{"compound": "the fourth transition state in the aqueous cleavage of the Si-H bond of SiF3-H by NH2O⁻", "system": "3 further explicit waters, etchant at 1 mol/L, associative path; at this point: Si-H breaks and H transfer", "method": "B3LYP-D4/C-PCM", "distance between the central Si and the leaving H [Å]": 1.761, "magnitude of the imaginary vibrational frequency [1/cm]": 795}
{"compound": "first transition state in the aqueous cleavage of the Si-H bond of SiH2(SiH3)-H (a cluster model of silicon) by NH2O⁻", "system": "3 further explicit waters, etchant at 1 mol/L, associative path; at this point: Si-O forms", "method": "B3LYP-D4/C-PCM", "distance between the central Si and the leaving H [Å]": 1.485, "magnitude of the imaginary vibrational frequency [1/cm]": 51, "incipient Si–O bond length [Å]": 3.557, "∠(forming bond, bond to LG) [°]": 62}
{"compound": "second transition state in the aqueous oxidation of the Si-H bond of Si-H on the dimer of a nine-atom cage cut from Si(100) and capped with H (a cluster model of silicon) by H2O2 with NH3", "system": "3 further explicit waters, etchant at 1 mol/L, its parts already together, multistep oxidation; at this point: H-O forms, Si-H breaks and O-O breaks", "method": "B3LYP-D4/C-PCM", "distance between the central Si and the leaving H [Å]": 1.579, "magnitude of the imaginary vibrational frequency [1/cm]": 645}
{"compound": "second transition state in the aqueous cleavage of the Si-H bond of SiH2(GeH3)-H (a cluster model of SiGe) by NH2O⁻", "system": "3 further explicit waters, etchant at 1 mol/L, associative path; at this point: Si-H breaks and H transfer", "method": "B3LYP-D4/C-PCM", "distance between the central Si and the leaving H [Å]": 2.086, "magnitude of the imaginary vibrational frequency [1/cm]": 708}